First-principles data

Ti2SnN, film with its surfaces parallel to the (11-20) planes, around 8 Å in thickness, indices relative to the ordered structure's axes, outermost Sn exchanged for Pb; SOGGA; work function Φ 3.53 eV